{"compound": "Hf4ZrC5", "space_group": "I4/mmm", "method": "PBEsol", "bulk modulus B0 [GPa]": 247}
{"compound": "K₂HfH₆(10-10)", "space_group": "P-62m", "system": "10.9 Å slab", "method": "HSE06", "surface energy σ [J m⁻²]": 0.40}
{"compound": "Ba2WO5", "space_group": "Pnma", "system": "Au substituting for W, 1 in 4", "method": "BEEF-vdW", "net spin magnetization integrated over the cell [μ_B]": 1.002, "maximum spin magnetic moment on a single atom [μ_B]": 0.149}
{"compound": "K₃Ag₂F₇", "space_group": "Ccce", "method": "r2SCAN", "enthalpy of formation [eV atom⁻¹]": -2.18}
{"compound": "In3Ga5P8", "space_group": "Fmm2", "system": "Zn substituting for Ga (site 1 of 4), 1 in 10", "method": "LDA", "remark": "doubtful: it includes the strain energy of another functional's geometry", "ΔE_sub [eV]": 0.80}
{"compound": "MgCuInTe₃(010)", "space_group": "Cm", "system": "6.6 Å slab", "method": "HSE03", "ionization potential (IP) [eV]": 5.36}
{"compound": "Sr₅Sn₂(001)", "space_group": "C2/c", "system": "12.6 Å slab", "method": "BEEF-vdW", "electronic density of states near the Fermi level (within about 0.2 eV) [states/eV per atom]": 0.836}
{"compound": "Ba₂PN₃(001)", "space_group": "P-1", "system": "18.8 Å slab", "method": "HISS+SOC", "calculated band gap Eg [eV]": 3.19}
{"compound": "Sr₂Cu₃O₅", "space_group": "Cmmm", "system": "N substitutional on O (N_O) (site 2 of 3), site fraction 1/20", "method": "r2SCAN+D3(BJ)-ATM", "electronic density of states near the Fermi level (within about 0.4 eV) [states/eV per atom]": 0.298}
{"compound": "NbRu₆Al₅(001)", "space_group": "Immm", "system": "6.4 Å slab", "method": "r2SCAN", "mean nearest-neighbour distance [Å]": 2.574, "film thickness measured between the outermost atomic centers [Å]": 4.263, "minimum distance between any two atoms [Å]": 2.552}
{"compound": "Ba₂Cu₂Cd₂S₅", "space_group": "C2/m", "method": "r2SCAN+SOC", "hole effective mass mh* harmonically averaged over directions [m_e]": 0.708}
{"compound": "KAg3ZrSe2S2", "space_group": "Cmm2", "method": "evGW0@PBEsol", "calculated band gap Eg [eV]": 2.15}